DFT results

rev-vdW-DF2 run on MgCu2-type HfMo₂ finished: magnetization M = 0.00 μB/atom